Compound & Space group & System & Method & Remark & Result \\
\hline
Sc2Ge & Pnma & - & r²SCAN & - & density 4.47 g/cm³; energy above competing phases 81 meV/atom; cohesive energy 4.71 eV/atom; states at Fermi level 0.44 per eV per atom \\
Ag4TeO5 & C2/c & (40-1) surface & r²SCAN & may be polar & surface energy 0.74 J/m2 \\
ScGaO$_{3}$ & No. 221 & - & r²SCAN & - & bulk modulus 211 GPa \\
CdSb$_{4}$Se$_{7}$ & No. 164 & - & r2SCAN+D4 & - & density 5.98 g/cm³; energy above competing phases 24 meV/atom \\